Simulation summary

PBE predicts that the (100) surface of Al3NAs2 (I-4m2) (9.4 Å film) has an electron affinity of 4.23 eV.
PBEsol predicts that AuCu3-type ScIn3 (Pm-3m) has an a of 4.454 Å, a crystallographic density D$_x$ of 7.321 g/cm3, a mean NN distance of 3.149 Å and a shortest interatomic distance d$_{min}$ of 3.149 Å. As measured, it has a = 4.477 Å (Cu3Au type).
PBEsol predicts that PtCu2 (P21/m) has a formation energy per atom of -0.11 eV atom⁻¹.
PBE gives the (100) surface plane of orthorhombic zinc germanium nitride (10.9 Å film) an electron affinity of 4.37 eV.